Simulation summary

## monoclinic Ga$_2$O$_3$(100) with a Ta(110) overlayer
r2SCAN+rVV10 with HSE06 band edges results
remark: this method failed a lab check: a barrier's change between two metals on one substrate
Schottky barrier to the conduction band: 0.0788 eV
Schottky barrier to the valence band: 4.09 eV